Task: estimate the HSE06, of the electrons alone, at long wavelengths result for HfTi3O8 (space group P2).
Answer: birefringence 0.156 and refractive index 2.315